* WTiAgNaO6 (space group R3, no. 146): HSEsol computed band gap 2.96 eV